DFT results

La2NiS5Zn (Ima2)
functional: r²SCAN+rVV10
calculated density: 4.78 g/cm3
signed distance to the hull of all other phases (positive above): 75 meV per atom
cohesive energy of the solid: 5.05 eV atom⁻¹

CuS2Ti (P-3)
functional: r²SCAN+rVV10
calculated VBM–CBM gap: 0.00 eV